Computed values

ordered Ga₀.₇₅Al₀.₂₅Sb in P3m1, No. 156, As substitutional on Sb (AsSb) (site 1 of 4), on 1 of 16 sublattice sites by r2SCAN meta-GGA → computed ε(lowest unoccupied) − ε(highest occupied) 0.189 eV
ordered Ga₀.₅Al₀.₅N in P3m1, No. 156, neutral vacant Ga site (VGa), supercell of 36 atoms by DFT (PBEsol) (remark: doubtful: the moment doesn't fit the electron count, so bands are partly filled on this k-mesh) → total spin moment ms of the cell 2.119 Bohr magnetons, maximum spin magnetic moment on a single atom 0.397 Bohr magnetons